PBE run on hafnium zirconium nitride HfZr₂N₃ (P3̄m1), (101̄0) facet, d_slab = 5.5 Å finished: density of states N(E) averaged over approximately EF ± 0.2 eV = 0.477 states/eV per atom
WC run on PtAl intermetallic, (001) slab, thickness of about 10 Å, with substitution of the outermost Al by Ga finished: density of states N(E) averaged over approximately EF ± 0.2 eV = 0.279 states/eV per atom
r2SCAN run on Ta2VC3 (Immm), (010) surface, 4.4 Å film finished: density of states N(E) averaged over approximately EF ± 0.2 eV = 0.405 states/eV per atom
PBE run on PdPb2 (I4/mcm), (101) surface, 11.1 Å film finished: density of states N(E) averaged over approximately EF ± 0.2 eV = 0.476 states/eV per atom
PBEsol run on vanadium sulfide V₅S₄ (I4/m), (110) facet, d_slab = 6.3 Å finished: density of states N(E) averaged over approximately EF ± 0.2 eV = 1.025 states/eV per atom
PBE+D3(BJ) run on TaSnSe4 (P2/m), sheet, 2 layers finished: density of states N(E) averaged over approximately EF ± 0.2 eV = 0.400 states/eV per atom
PBE run on indium phosphide InP, (101̄0) slab, thickness of about 10 Å, with substitution of the outermost P by As (remark: doubtful) finished: density of states N(E) averaged over approximately EF ± 0.2 eV = 0.417 states/eV per atom
PBE run on B2 SiRu, (110) facet, d_slab = 6.2 Å finished: density of states N(E) averaged over approximately EF ± 0.2 eV = 0.523 states/eV per atom
PBE run on MgAu₂Al intermetallic (P6₃/mmc) finished: density of states N(E) averaged over approximately EF ± 0.2 eV = 0.219 states/eV per atom
r2SCAN run on Ni4GeSi (Pmn21), (010) surface, 15.0 Å film finished: density of states N(E) averaged over approximately EF ± 0.2 eV = 0.546 states/eV per atom
PBE run on RuNi intermetallic, (110) slab, approximately 9 Å thick, {100} in cubic notation, with iron replacing the outermost ruthenium finished: density of states N(E) averaged over approximately EF ± 0.2 eV = 1.298 states/eV per atom, spin polarization near the Fermi level = -30.93 %, largest atomic spin magnetic moment = 3.010 Bohr magnetons
r2SCAN+D4 run on L12 MgAg₃ (Pm3̄m) finished: density of states N(E) averaged over approximately EF ± 0.2 eV = 0.276 states/eV per atom, Fermi velocity averaged over the Fermi surface = 12.79 10⁵ m/s
PBEsol run on Fe₃Co₂Al intermetallic (P4/mmm) finished: density of states N(E) averaged over approximately EF ± 0.2 eV = 0.786 states/eV per atom, spin polarization near the Fermi level = -56.28 %, Voigt–Reuss–Hill shear modulus = 75.47 GPa, polycrystalline Young's modulus (Hill) = 200.3 GPa, elastic tensor component C11 = 252.9 GPa, elastic tensor component C12 = 156.1 GPa
PBE run on hafnium titanium silicide HfTiSi₂ (Pmc2₁), (010) facet, d_slab = 5.1 Å finished: density of states N(E) averaged over approximately EF ± 0.2 eV = 1.081 states/eV per atom
PBE+D3(BJ) run on 1T-VTe₂ (P3̄m1), two-dimensional crystal, 2-layer finished: density of states N(E) averaged over approximately EF ± 0.2 eV = 0.672 states/eV per atom, spin polarization near the Fermi level = -8.76 %, largest atomic spin magnetic moment = 0.636 Bohr magnetons
PBEsol run on FeNiB2 (Pmc21), (010) surface, 11.7 Å film (remark: doubtful) finished: density of states N(E) averaged over approximately EF ± 0.2 eV = 0.647 states/eV per atom
LDA run on TiReFeCo intermetallic (P4mm) finished: density of states N(E) averaged over approximately EF ± 0.2 eV = 1.319 states/eV per atom, Fermi velocity averaged over the Fermi surface = 1.778 10⁵ m/s, spin polarization near the Fermi level = -27.28 %, largest atomic spin magnetic moment = 1.219 Bohr magnetons
PBEsol run on ruthenium boride Ru₂B₃ (P6₃/mmc), (101̄0) facet, d_slab = 5.0 Å (remark: doubtful) finished: density of states N(E) averaged over approximately EF ± 0.2 eV = 0.436 states/eV per atom
PBEsol+D3(BJ) run on Au (Fm3̄m) finished: density of states N(E) averaged over approximately EF ± 0.2 eV = 0.237 states/eV per atom, Fermi velocity averaged over the Fermi surface = 16.40 10⁵ m/s
revPBE run on HfZrSi2 (P21/m), (100) surface, 10.6 Å film finished: density of states N(E) averaged over approximately EF ± 0.2 eV = 0.510 states/eV per atom
PBE run on Ti₂CN (R3̄m) finished: density of states N(E) averaged over approximately EF ± 0.2 eV = 0.336 states/eV per atom, Fermi velocity averaged over the Fermi surface = 5.936 10⁵ m/s
PBE run on theta-Al₂Cu, (101) facet, d_slab = 5.7 Å finished: density of states N(E) averaged over approximately EF ± 0.2 eV = 0.328 states/eV per atom
PBEsol run on Ge₄Si₃C (R3m) finished: density of states N(E) averaged over approximately EF ± 0.2 eV = 0.118 states/eV per atom
PBE run on B20 NiSi (P2₁3), (001) facet, d_slab = 6.7 Å finished: density of states N(E) averaged over approximately EF ± 0.2 eV = 0.380 states/eV per atom